Simulation summary

BEEF-vdW predicts that the neutral Pd vacancy (next to 4 Au, 5 Pd and 3 Zr) in monoclinic ZrPd6Au2 (space group C2/m) (supercell size: 36 atoms) has a DOS within ~0.4 eV of EF of 0.552 states/eV per atom. DFT-PBEsol gives orthorhombic terbium cobaltite a magnetic moment of 1.36 Bohr magnetons per atom. PET-OMAD-S (machine-learned potential) predicts that tetragonal SrB2C2 (space group I4/mcm) has a formation energy per atom of -0.31 eV/atom. BEEF-vdW predicts that Sc on the Zn site in chalcopyrite-type zinc silicon phosphide (on 1 of 8 sublattice sites) (remark: doubtful: the moment doesn't fit the electron count, so bands are partly filled on this k-mesh) has a total spin magnetic moment of the cell of 0.700 μ_B and a largest local spin magnetic moment μ_spin of 0.256 μ_B.